First-principles data

| Formula | Symmetry | System | Theory | Remark | Result |
|---|---|---|---|---|---|
| AlGa2As3 | I-4m2 | on the lattice of AlGa2P3 | r²SCAN | - | hole mass (harmonic mean over directions) 0.214 m_e |
| LiNbO6Sb2 | P4mm, tetragonal | - | LDA | - | hole mass (harmonic mean over directions) 1.021 m_e |
| ordered MgGe0.5Si0.5O3 | R3, rhombohedral | - | r2SCAN+D3(BJ) | - | hole mass (harmonic mean over directions) 2.241 m_e |
| Rb2PtC2 | P-3m1 | - | LDA | doubtful | hole mass (harmonic mean over directions) 0.302 m_e |
| Al2O8SbTa | P2, monoclinic | - | PBEsol | doubtful | hole mass (harmonic mean over directions) 1.549 m_e |
| LaScHf2O7 | Immm | C2 order with 67% unlike pairs | revPBE | doubtful: the cells may differ in a second way, such as a distortion that only some of them made, so their differences needn't come from the stated change | hole mass (harmonic mean over directions) 1.354 m_e |
| GeLi2O6Te | R3, rhombohedral | biaxially strained by -1% in the (11-20) plane | PBE+D3(BJ) | doubtful | hole mass (harmonic mean over directions) 1.967 m_e |
| WMo3S6Se2 | Pm | -0.5% uniaxial strain along [010] | PBE+D3(BJ) | - | hole mass (harmonic mean over directions) 0.767 m_e; energy relative to the unstrained cell 0.353 meV/atom; uniaxial stress, positive in tension -1.077 GPa |
| AlCdClS2 | P2/m, monoclinic | - | r²SCAN | - | hole mass (harmonic mean over directions) 0.879 m_e |
| Mg2CdZn3O6 | Cm | +0.5% biaxial strain in the (001) plane | PBEsol | doubtful | hole mass (harmonic mean over directions) 0.647 m_e |
| ordered MoSSe0.5Te0.5 | P3m1, trigonal | biaxially strained by -0.5% in the (0001) plane | rVV10 | - | hole mass (harmonic mean over directions) 0.997 m_e; energy relative to the unstrained cell 0.674 meV/atom; mean in-plane stress, positive in tension -1.034 GPa |
| Ca2OF2 | Cmmm | - | TPSS | doubtful | hole mass (harmonic mean over directions) 2.690 m_e |